Simulation summary

trigonal IrRh6Co7 (P3m1, No. 156), copper incorporated on the cobalt sublattice (site 7 of 7), 14.3% Cu substitution by HSE06 hybrid DFT (remark: doubtful: the cell isn't fully relaxed) => electronic density of states near the Fermi level (within about 0.4 eV) 0.541 states/eV per atom, near-EF spin polarization -23.09 %, net μ_spin per cell 18.4 Bohr magnetons, highest spin magnetic moment among all atomic sites 2.396 Bohr magnetons
rutile VO2 (P42/mnm), Ru substituting for V, 25% Ru by MS-B86bl (remark: doubtful) => electronic density of states near the Fermi level (within about 0.4 eV) 0.452 states/eV per atom, near-EF spin polarization 79.70 %, net μ_spin per cell 1.008 Bohr magnetons, highest spin magnetic moment among all atomic sites 1.008 Bohr magnetons